First-principles data

tetragonal MgPdPt4As (space group P4/mmm) by r²SCAN → plasma frequency 4.53 eV, rms Fermi velocity 6.32 ×10⁵ m/s, resistivity times mean free path 16.7 ×10⁻¹⁶ Ω m², lowest plasma frequency 4.34 eV, highest plasma frequency 4.62 eV, resistivity times mean free path along best axis 16.1 ×10⁻¹⁶ Ω m²
Th (space group Fm-3m) by r²SCAN → plasma frequency 7.15 eV, rms Fermi velocity 7.28 ×10⁵ m/s, resistivity times mean free path 7.32 ×10⁻¹⁶ Ω m²
BaMgPdZn2 (space group Imm2) by r²SCAN → plasma frequency 4.71 eV, rms Fermi velocity 6.43 ×10⁵ m/s, resistivity times mean free path 15.6 ×10⁻¹⁶ Ω m², lowest plasma frequency 4.13 eV, highest plasma frequency 5.08 eV, resistivity times mean free path along best axis 13.4 ×10⁻¹⁶ Ω m²
monoclinic CaAu8Ga2 (space group C2/m) by r²SCAN → plasma frequency 5.27 eV, rms Fermi velocity 8.76 ×10⁵ m/s, resistivity times mean free path 16.7 ×10⁻¹⁶ Ω m², lowest plasma frequency 4.79 eV, highest plasma frequency 5.69 eV, resistivity times mean free path along best axis 14.7 ×10⁻¹⁶ Ω m²